Simulation summary

crystal & symmetry & system & functional & remark & result \\
\hline
native oxide of tungsten, modeled as amorphous WO$_{3}$ with 4.1 OH per nm² & - & inhibitor layer of pyridine (bound by pyridine + H* → C5H6N*), 1.46 nm² cell & optB88-vdW//r2SCAN+rVV10 & r2SCAN+rVV10 missed its lab check on layers' densities and losses; one more molecule would fit; one patch of a glass that a learned potential made; this layer may not form & reaction energy per molecule for raising the grafting density from 0.7 to 1.4 nm⁻² -1.16 eV; reaction energy per molecule for raising the grafting density from 1.4 to 2 nm⁻² -0.86 eV \\
the gas-phase dissociative electron attachment e⁻ + SiHMe(OEt) → SiMe(OEt)⁻ + H & - & - & ωB97M-V//ωB97X-D3(BJ) & not checked against measurements & 0 K thermochemical limit for the reaction 2.13 eV \\
low-cristobalite SiO$_{2}$(101) with 4.9 F per nm² & - & ligand transfer F* + BCl3 → Cl* + BFCl2, which hands Cl to a top Si atom (originally bonded to 3 O and 1 F), 1.63 nm² cell & ωB97M-V//r2SCAN+rVV10 with a CCSD(T) cluster correction & not checked against measurements & initial-state adsorption energy E$_{ads}$ (negative values indicate binding) -0.33 eV; ΔE (separated reactants → separated products) -0.04 eV; reaction energy with products still adsorbed, relative to the separated reactants -0.35 eV; ΔE$_{des}$ of the gaseous product 0.32 eV \\
bare W(110) surface & - & reaction [C2H3O2]* + Ta(NMe2)5 → NMe2* + [C2H3O2]Ta(NMe2)4* (Ta(NMe2)5 = pentakis(dimethylamido)tantalum) at a full inhibitor layer of acetic acid (bound by AcOH → C2H3O2* + ½ H2; 7.4 per nm²), less one molecule per cell,, 1.48 nm² cell & rev-vdW-DF2//r2SCAN+rVV10 & not checked against measurements; from a constrained structure, not a true saddle & transition-state energy relative to the separated reactants 7.82 eV; reaction barrier from the adsorbed state 8.33 eV \\
molybdenite (MoS$_{2}$) & No. 194 & chlorine-on-sulfur substitution, with the pure elements as reservoirs & r2SCAN+rVV10 with HSE06 band edges & not checked against measurements & defect formation energy at mid-gap 0.77 eV; most stable charge state with the Fermi level at midgap 1 e \\
clean Si(100) surface with the p(2×2) buckled-dimer reconstruction & - & one impact of a neutral 25 eV Cl atom, incident along the normal, aimed at a point 0.1 Å from the highest Si atom, on a line that passes 0.10 Å from Si at the top and 1.82 Å from Si 1.4 Å below the top, slab at 0 K, at the moment of the greatest force on the projectile & r2SCAN & not checked against measurements; one trajectory, not a mean & E$_{pot}$ relative to the resting slab plus the isolated projectile 9.44 eV \\
NH$_{2}$-terminated AlN(0001) with NH$_{3}$ replacing NH$_{2}$ on one in four of the top Al atoms & - & F atom (bonded to B; accepting 2 H bonds from N; one of 3 alike) of intact adsorbed BF3, coverage 1.00 per nm² & r2SCAN+rVV10 & the slab has an unscreened polarization field & length of the F–B bond 1.39 Å; shortest H-bond length H···A (accepted from N) 1.89 Å; Δz above the uppermost heavy atom of the adsorbate-free surface 2.0 Å \\
4H-SiC & No. 186 & interstitial platinum, net spin 0 μB at charge 0 and 1 μB at charge -1 & r2SCAN & such values missed their lab check & reorganization energy in charge state 0, from the optimized geometry of charge state -1 0.67 eV; electron–phonon coupling strength (Huang–Rhys factor) in charge state 0, from the geometry of charge state -1 22; ħΩ (charge 0, 0/-1 configuration coordinate) 27 meV; ħΩ (charge -1, 0/-1 configuration coordinate) 29 meV; FWHM at 0 K of the luminescence from hole capture by a centre of charge -1 0.36 eV \\
MoSe$_{2}$(bottom)/MoSe$_{2}$(middle)/WSe$_{2}$(top) trilayer in AbA BaB AcA registry & - & sites lettered from the bottom, anions in capitals, strained to a common lattice & r2SCAN+rVV10 & not checked against measurements & valence-band maximum (VBM) at Γ vs. vacuum above the slab -5.250 eV; layer 1 character of the valence-band maximum (bottom layer = 1) 10 %; layer 2 character of the valence-band maximum (bottom layer = 1) 50 %; layer 3 character of the valence-band maximum (bottom layer = 1) 39 %; E$_{C}$ − E$_{vac}$,top at 0.56 of the Γ→K path -4.063 eV; layer 1 character of the conduction-band minimum (bottom layer = 1) 41 % \\
gaseous AlH2F & - & name: fluorodihydridoaluminium & binary-encounter-Bethe (BEB) theory on Hartree-Fock orbitals with an ωB97M-V threshold & not checked against measurements & total ionisation cross section σ$_{ion}$ for 12 eV electrons 0.0455 Å²; total ionisation cross section σ$_{ion}$ for 15 eV electrons 0.472 Å²; total ionisation cross section σ$_{ion}$ for 20 eV electrons 1.49 Å²; total ionisation cross section σ$_{ion}$ for 30 eV electrons 3.01 Å²; total ionisation cross section σ$_{ion}$ for 50 eV electrons 4.15 Å²; total ionisation cross section σ$_{ion}$ for 70 eV electrons 4.40 Å² \\
amorphous InGaZnO$_{4}$ with a low mass density of 5.24 g cm⁻³ & - & O atom (bonded to 1 In, 2 Ga and 1 Zn; 3.29 Å from the defect) at interstitial H (charge +1; as a hydroxyl; nearest metals In at 2.6 Å, Zn at 2.6 Å, Ga at 2.7 Å, In at 2.8 Å and Zn at 2.8 Å) & LAK on r2SCAN geometries & such values missed their lab check; a learned potential made the glass & ¹⁷O C_Q 4.48 MHz \\
gas-phase ligand exchange between MoO$_{2}$Br$_{2}$ and SiCl$_{4}$ to form MoO$_{2}$BrCl and SiBrCl$_{3}$ & - & - & transition-state theory with Eckart tunneling on CCSD(T)//ωB97X-D3(BJ) & not checked against measurements; its basis overbinds saddles with such heavy atoms, so the barrier is probably too low & log₁₀ of the second-order rate constant (cm³ molecule⁻¹ s⁻¹) in the infinite-pressure limit at 100 °C -33.3; log₁₀ of the second-order rate constant (cm³ molecule⁻¹ s⁻¹) in the infinite-pressure limit at 200 °C -29.5; log₁₀ of the second-order rate constant (cm³ molecule⁻¹ s⁻¹) in the infinite-pressure limit at 300 °C -26.9; log₁₀ of the second-order rate constant (cm³ molecule⁻¹ s⁻¹) in the infinite-pressure limit at 400 °C -25.1 \\